Calculated properties

1. gaseous MgCl(OtBu), name: (tert-butoxo)chloromagnesium: G0W0@ωB97X-D3(BJ)//ωB97X-D3(BJ) (remark: not checked against measurements) E$_{B}$ of occupied level 8 (numbered from the HOMO, degenerate levels grouped) 15.3 eV, E$_{B}$ of occupied level 9 (numbered from the HOMO, degenerate levels grouped) 15.8 eV, E$_{B}$ of occupied level 10 (numbered from the HOMO, degenerate levels grouped) 18.3 eV, E$_{B}$ of occupied level 11 (numbered from the HOMO, degenerate levels grouped) 22.3 eV, E$_{B}$ of occupied level 12 (numbered from the HOMO, degenerate levels grouped) 24.1 eV, E$_{B}$ of occupied level 13 (numbered from the HOMO, degenerate levels grouped) 24.5 eV
2. gaseous Te(OiPr)2, name: diisopropoxotellurium: G0W0@ωB97X-D3(BJ)//ωB97X-D3(BJ) (remark: not checked against measurements) E$_{B}$ of occupied level 8 (numbered from the HOMO, degenerate levels grouped) 14.9 eV, E$_{B}$ of occupied level 9 (numbered from the HOMO, degenerate levels grouped) 15.6 eV, E$_{B}$ of occupied level 10 (numbered from the HOMO, degenerate levels grouped) 16.6 eV, E$_{B}$ of occupied level 11 (numbered from the HOMO, degenerate levels grouped) 18.8 eV, E$_{B}$ of occupied level 12 (numbered from the HOMO, degenerate levels grouped) 19.2 eV, E$_{B}$ of occupied level 13 (numbered from the HOMO, degenerate levels grouped) 20.2 eV
3. gaseous GaCl(NMe2)2, name: chlorobis(dimethylamido)gallium: G0W0@ωB97X-D3(BJ)//ωB97X-D3(BJ) (remark: not checked against measurements) E$_{B}$ of occupied level 8 (numbered from the HOMO, degenerate levels grouped) 13.9 eV, E$_{B}$ of occupied level 9 (numbered from the HOMO, degenerate levels grouped) 15.2 eV, E$_{B}$ of occupied level 10 (numbered from the HOMO, degenerate levels grouped) 15.5 eV, E$_{B}$ of occupied level 11 (numbered from the HOMO, degenerate levels grouped) 15.9 eV, E$_{B}$ of occupied level 12 (numbered from the HOMO, degenerate levels grouped) 16.8 eV, E$_{B}$ of occupied level 13 (numbered from the HOMO, degenerate levels grouped) 20.2 eV
4. gaseous ZnH(vinyl), name: hydrido(vinyl)zinc: G0W0@ωB97X-D3(BJ)//ωB97X-D3(BJ) (remark: not checked against measurements) E$_{B}$ of occupied level 8 (numbered from the HOMO, degenerate levels grouped) 23.9 eV
5. gaseous GaMe2(CF3), name: dimethyl(trifluoromethyl)gallium: G0W0@ωB97X-D3(BJ)//ωB97X-D3(BJ) (remark: not checked against measurements) E$_{B}$ of occupied level 8 (numbered from the HOMO, degenerate levels grouped) 18.7 eV, E$_{B}$ of occupied level 9 (numbered from the HOMO, degenerate levels grouped) 19.2 eV, E$_{B}$ of occupied level 10 (numbered from the HOMO, degenerate levels grouped) 22.3 eV, E$_{B}$ of occupied level 11 (numbered from the HOMO, degenerate levels grouped) 22.5 eV, E$_{B}$ of occupied level 12 (numbered from the HOMO, degenerate levels grouped) 22.7 eV, E$_{B}$ of occupied level 13 (numbered from the HOMO, degenerate levels grouped) 26.5 eV
6. gaseous SbCl2(NEt2), name: dichloro(diethylamido)antimony: G0W0@ωB97X-D3(BJ)//ωB97X-D3(BJ) (remark: not checked against measurements) E$_{B}$ of occupied level 8 (numbered from the HOMO, degenerate levels grouped) 13.2 eV, E$_{B}$ of occupied level 9 (numbered from the HOMO, degenerate levels grouped) 13.3 eV, E$_{B}$ of occupied level 10 (numbered from the HOMO, degenerate levels grouped) 13.8 eV, E$_{B}$ of occupied level 11 (numbered from the HOMO, degenerate levels grouped) 14.5 eV, E$_{B}$ of occupied level 12 (numbered from the HOMO, degenerate levels grouped) 14.6 eV, E$_{B}$ of occupied level 13 (numbered from the HOMO, degenerate levels grouped) 14.9 eV
7. gaseous Sn(OH)(dmamp), name: (1-dimethylamino-2-methyl-2-propoxo)(hydroxo)tin: G0W0@ωB97X-D3(BJ)//ωB97X-D3(BJ) (remark: not checked against measurements) E$_{B}$ of occupied level 8 (numbered from the HOMO, degenerate levels grouped) 12.3 eV, E$_{B}$ of occupied level 9 (numbered from the HOMO, degenerate levels grouped) 12.8 eV, E$_{B}$ of occupied level 10 (numbered from the HOMO, degenerate levels grouped) 13.2 eV, E$_{B}$ of occupied level 11 (numbered from the HOMO, degenerate levels grouped) 13.7 eV, E$_{B}$ of occupied level 12 (numbered from the HOMO, degenerate levels grouped) 14.1 eV, E$_{B}$ of occupied level 13 (numbered from the HOMO, degenerate levels grouped) 14.4 eV
8. gaseous [GaI3]2, name: gallium triiodide dimer: G0W0@ωB97X-D3(BJ)//ωB97X-D3(BJ) (remark: not checked against measurements) E$_{B}$ of occupied level 8 (numbered from the HOMO, degenerate levels grouped) 11.1 eV, E$_{B}$ of occupied level 9 (numbered from the HOMO, degenerate levels grouped) 11.4 eV, E$_{B}$ of occupied level 10 (numbered from the HOMO, degenerate levels grouped) 12.2 eV, E$_{B}$ of occupied level 11 (numbered from the HOMO, degenerate levels grouped) 12.2 eV, E$_{B}$ of occupied level 12 (numbered from the HOMO, degenerate levels grouped) 15.0 eV, E$_{B}$ of occupied level 13 (numbered from the HOMO, degenerate levels grouped) 21.0 eV